Ti2SiAs in Cmcm, no. 63 by r2SCAN meta-GGA => net magnetic moment μ 0.00 μB/atom
WO3(110) surface in P-421c, no. 114 by r²SCAN+rVV10 => specific surface energy 1.12 J/m²